First-principles data

Compound	Symmetry	Case	Method	Remark	Result
La2PdCuGe2	P-6m2	(11-20) surface, 8.6 Å film	r2SCAN	-	density of states within about 0.2 eV of the Fermi level 0.806 states/eV per atom
C6 Nb1 Ta3 V2	P3m1, no. 156	tungsten substituting for vanadium (W_V) (site 2 of 2), 1 in 8	mBEEF	doubtful: the cells may differ in a second way, such as a distortion that only some of them made, so their differences needn't come from the stated change	density of states within about 0.4 eV of the Fermi level 0.375 states/eV per atom
Al3 Cu7	C2/m, no. 12	(100) surface, 12.8 Å film	LDA	doubtful: it includes the strain energy of another functional's geometry	surface energy 1.87 J/m2
Ag1 Au1 S8 Sc2 Sn2	Imm2, no. 44	-	MACE-MPA-0+D3(BJ) (machine-learned potential)	-	shear modulus (Hill average) 19.63 GPa; Young's modulus (Hill average) 54.69 GPa; highest zone-centre vibration of the computed cell 360.9 cm⁻¹; energy of mixing from ScAgSnS4 and ScAuSnS4 in the Imma structure -2.211 meV/atom; Poisson's ratio (Hill average) 0.393; longitudinal speed of sound in a polycrystal 4.779 km/s
SrCaScCuO6	F-43m	-	LDA+U	-	density of states within about 0.4 eV of the Fermi level 0.463 states/eV per atom
VRu2Zn	P4/mmm	Hf substituting for V, 12.5% Hf	r2SCAN+SOC	-	density of states within about 0.4 eV of the Fermi level 0.691 states/eV per atom
Ag1 C1 N1 O1	Cmcm, no. 63	chlorine substituting for oxygen (Cl_O), 8.33% Cl	rVV10	doubtful	net spin moment of the cell 0.270 μB; largest spin moment on one atom 0.044 μB
Hg2Zn2STe3	Cm	neutral Te-on-Hg antisite (next to 2 S and 2 Te), 32-atom cell, from the pure elements	BEEF-vdW	doubtful: it includes the strain energy of another functional's geometry	defect formation energy 1.08 eV
Au3InGaSb	P21/m	-	PBEsol	-	energy of formation -0.17 eV/atom
In1 Mo1 O4	P2₁/c, no. 14	(001) surface, 7.3 Å film	PBEsol	-	surface energy 0.40 J/m2
Co3 Pd2	P-6m2, no. 187	iron substituting for cobalt (Fe_Co) (site 1 of 4), 16.7% Fe	PBEsol	-	density of states within about 0.4 eV of the Fermi level 1.110 states/eV per atom; spin polarisation near the Fermi level -55.61 %; net spin moment of the cell 12.58 μB; largest spin moment on one atom 2.735 μB
Al1 Au1 Sc1	P-62c, no. 190	palladium substituting for gold (Pd_Au) (next to 6 Al and 3 Sc), 1 in 12	PET-OMAD-S (machine-learned potential)	-	substitution energy -0.41 eV
Au1 Ni1 Sn3	P2₁/c, no. 14	-	r2SCAN+rVV10	-	energy of formation -0.07 eV/atom
Ag2 Al1 Y1	Fm-3m, no. 225	-	HSE06	doubtful: it includes the strain energy of another functional's geometry	energy of formation -0.36 eV/atom
ScNiAl	P31m	neutral Ni vacancy (9-fold site), 27-atom cell	LDA	-	density of states within about 0.4 eV of the Fermi level 0.716 states/eV per atom
Al6 Co1 Rh2 Ru3	Cmmm, no. 65	platinum substituting for cobalt (Pt_Co), 1 in 4	PBEsol	doubtful: it relaxed to a cell whose proportions differ from the given one's by over 8%	density of states within about 0.4 eV of the Fermi level 0.469 states/eV per atom
Nb₂AlC MAX phase	-	tin substituting for aluminum (Sn_Al), 12.5% Sn	HSE06	-	density of states within about 0.4 eV of the Fermi level 0.288 states/eV per atom
LiVTiSe4	Cm	(010) surface, 5.2 Å film	PBEsol+DMFT	-	largest lasting moment of a d shell in the paramagnet 1.888 μB; largest instantaneous moment of a d shell 2.347 μB
Pt7Sb	Fm-3m	-	SCAN	-	density of states within about 0.4 eV of the Fermi level 0.967 states/eV per atom
Ge1 Pd4 Sn1 Zn2	P4/mmm, no. 123	nickel substituting for zinc (Ni_Zn) (8-fold site), 1 in 8	r2SCAN	-	substitution energy 0.75 eV
Br4 Cl4 Cu2 In1 Tl3	Amm2, no. 38	-	PET-OMAD-S (machine-learned potential)	-	highest zone-centre vibration of the computed cell 259.3 cm⁻¹
Ag2 Ge1 Te3	Cmc2₁, no. 36	(110) surface, 6.6 Å film	HISS	-	ionization energy 5.93 eV
Mn2 W1	Fd-3m, no. 227	neutral tungsten-site vacancy (V_W), 24-atom cell, W-rich	r2SCAN	-	defect formation energy 3.75 eV
Ag3 Cl16 I2 K3 Os3	P1, no. 1	close pair	HSE06	doubtful: it includes the strain energy of another functional's geometry	interaction energy of the pair (negative for attraction) -0.058 eV
Ca1 Ge6 Mn4	I-42m, no. 121	(001) surface, 4.4 Å film	HSE06	-	density of states within about 0.2 eV of the Fermi level 0.312 states/eV per atom; spin polarisation near the Fermi level -26.30 %; largest spin moment on one atom 3.750 μB
Mn2 O8 Sn1 Sr2	C2/m, no. 12	(110) surface, 15.5 Å film	HISS	-	largest spin moment on one atom 2.796 μB
Al3 Fe2 Pt1	P4/mmm, no. 123	-	MACE-MPA-0 (machine-learned potential)	-	shear modulus (Hill average) 76.71 GPa; Young's modulus (Hill average) 200.3 GPa; elastic constant C11 205.5 GPa; elastic constant C12 146.0 GPa; elastic constant C13 143.6 GPa; elastic constant C33 282.6 GPa
Cl1 Cs2 O1 Rb1	Cmcm, no. 63	fluorine substituting for oxygen (F_O), 1 in 6	HSE06+SOC	doubtful	net spin moment of the cell 1 μB
Ba2LaRuO6	R-3	As substituting for O, 1 in 18	PBEsol	not the ground state	net spin moment of the cell 8 μB; largest spin moment on one atom 1.543 μB
Ca1 Sn1 Sr2 Te4	P2/m, no. 10	lead substituting for tin (Pb_Sn), 1 in 4	vdW-DF	doubtful: it includes the strain energy of another functional's geometry	substitution energy -0.37 eV
Ir1 Ni2 Sb6	P-31m, no. 162	-	HISS	-	density of states within about 0.2 eV of the Fermi level 0.221 states/eV per atom
CrB-type scandium monosilicide	-	titanium substituting for scandium (Ti_Sc), 1 in 14	PBEsol	-	density of states within about 0.4 eV of the Fermi level 0.531 states/eV per atom